Computed values

Q: What does r²SCAN give for Na3HSe2 (R3c, no. 161)?
A: The formation energy per atom is -0.95 eV/atom.